Simulation summary

We ran r²SCAN+U on orthorhombic FeCs2O4 (space group Pnma) and found that its ρ is 4.36 g/cc and its energy relative to competing phases is 45 meV atom⁻¹.
When Li2HfPt3Be12 (space group Imm2) is calculated with PBEsol, the ρ is 8.29 g/cc and the energy relative to competing phases is -39 meV atom⁻¹.
When triclinic Mg2Zn5Al2Br4Cl2O14H14F4 (space group P-1) is calculated with r²SCAN+rVV10, the ρ is 3.23 g/cc, the energy relative to competing phases is 31 meV atom⁻¹ and the E_coh per atom is 3.92 eV atom⁻¹.
We ran r2SCAN on orthorhombic Sn3Ge (space group Pmn21) and found that its ρ is 5.56 g/cc, its energy relative to competing phases is 28 meV atom⁻¹ and its electronic DOS g(EF) is 0.02 per eV per atom.
When monoclinic Pt3Sr2BaH12 (space group C2/c) is calculated with r²SCAN+rVV10, the ρ is 6.66 g/cc, the energy relative to competing phases is 5 meV atom⁻¹ and the E_coh per atom is 3.54 eV atom⁻¹.
We ran vdW-DF-cx on orthorhombic MoW2B3 (space group Cmcm) and found that its ρ is 13.31 g/cc, its energy relative to competing phases is 10 meV atom⁻¹ and its electronic DOS g(EF) is 0.44 per eV per atom.
When monoclinic Fe4Co2TeSe5 (space group Pm) is calculated with r2SCAN, the ρ is 5.26 g/cc, the energy relative to competing phases is 37 meV atom⁻¹ and the E_coh per atom is 3.90 eV atom⁻¹.
We ran r2SCAN on orthorhombic Sn4Y9Se10 (space group Cmmm) and found that its ρ is 5.73 g/cc, its energy relative to competing phases is 29 meV atom⁻¹, its E_coh per atom is 5.03 eV atom⁻¹ and its electronic DOS g(EF) is 0.37 per eV per atom.
When tetragonal Al2MoNb4Ti (space group P-4m2) is calculated with r2SCAN, the ρ is 7.01 g/cc, the energy relative to competing phases is 76 meV atom⁻¹, the E_coh per atom is 5.63 eV atom⁻¹ and the electronic DOS g(EF) is 1.44 per eV per atom.
When monoclinic BiSbSe4 (space group Cm) is calculated with r²SCAN+rVV10, the ρ is 6.48 g/cc, the energy relative to competing phases is 10 meV atom⁻¹ and the E_coh per atom is 2.99 eV atom⁻¹.
When cubic Y4Si3 (space group I-43d) is calculated with HSE06, the ρ is 4.31 g/cc and the energy relative to competing phases is 15 meV atom⁻¹.
We ran r2SCAN on monoclinic Cs2BrCl5 (space group P21/m) and found that its ρ is 3.07 g/cc, its energy relative to competing phases is 0 meV atom⁻¹ and its E_coh per atom is 2.41 eV atom⁻¹.
We ran r2SCAN on tetragonal Pb2Nd2Ca4CO (space group P4/mmm) and found that its ρ is 6.00 g/cc and its electronic DOS g(EF) is 0.074 per eV per atom.
We ran r2SCAN on NaBiP2Se6 (space group P21) and found that its ρ is 4.86 g/cc, its energy relative to competing phases is 15 meV atom⁻¹ and its E_coh per atom is 2.97 eV atom⁻¹.
When tetragonal GaScZnS4 (space group I-4) is calculated with r2SCAN, the ρ is 3.21 g/cc, the energy relative to competing phases is 150 meV atom⁻¹ and the E_coh per atom is 4.10 eV atom⁻¹.
When La2Nd2O5 (space group C2/m) is calculated with r2SCAN, the ρ is 6.60 g/cc, the energy relative to competing phases is 148 meV atom⁻¹ and the electronic DOS g(EF) is 0.29 per eV per atom.
When cubic SnNi2Mg (space group Fm-3m) is calculated with r2SCAN, the ρ is 7.58 g/cc, the E_coh per atom is 3.80 eV atom⁻¹ and the electronic DOS g(EF) is 0.479 per eV per atom.
We ran r²SCAN+rVV10 on tetragonal V3TaO10 (space group P4/n) and found that its ρ is 4.81 g/cc, its energy relative to competing phases is 25 meV atom⁻¹ and its E_coh per atom is 6.33 eV atom⁻¹.
We ran r2SCAN on triclinic Ni7CoSi8 (space group P-1) and found that its ρ is 6.08 g/cc, its energy relative to competing phases is 2 meV atom⁻¹, its E_coh per atom is 5.14 eV atom⁻¹ and its electronic DOS g(EF) is 0.24 per eV per atom.
We ran r²SCAN+rVV10 on cubic Al2BeS4 (space group Fd-3m) and found that its ρ is 2.78 g/cc, its energy relative to competing phases is 2 meV atom⁻¹ and its E_coh per atom is 4.63 eV atom⁻¹.
We ran r2SCAN on tetragonal PtK4Rb4 (space group I4/m) and found that its ρ is 1.88 g/cc, its energy relative to competing phases is 91 meV atom⁻¹, its E_coh per atom is 1.31 eV atom⁻¹ and its electronic DOS g(EF) is 0.60 per eV per atom.
When orthorhombic Cu2BiO4 (space group Imma) is calculated with r²SCAN+U, the ρ is 7.58 g/cc, the energy relative to competing phases is 162 meV atom⁻¹ and the electronic DOS g(EF) is 0.11 per eV per atom.
We ran r²SCAN+rVV10 on InGa3Sb4 (space group P-43m) and found that its ρ is 5.62 g/cc, its energy relative to competing phases is 14 meV atom⁻¹ and its E_coh per atom is 3.06 eV atom⁻¹.
We ran r2SCAN on cubic In5AuS8 (space group F-43m) and found that its ρ is 5.33 g/cc, its energy relative to competing phases is 22 meV atom⁻¹ and its E_coh per atom is 3.47 eV atom⁻¹.